Computed values

Task: estimate the r²SCAN molecular dynamics result for one impact of a neutral 5 eV F atom on bare amorphous InGaZnO₄ (0° incidence, aim 0.1 Å from the highest In atom, line of flight 1.69 Å from O at 0 Å and 0.10 Å from In at −1.2 Å relative to the top, T_slab = 0 K) (remark: one trajectory, not a mean; a learned potential made the glass).
Answer: max. F depth relative to the highest host atom (positive below, negative above) -0.35 Å, projectile–Ga distance of closest approach 3.30 Å, projectile–In distance of closest approach 1.55 Å and projectile–O distance of closest approach 1.83 Å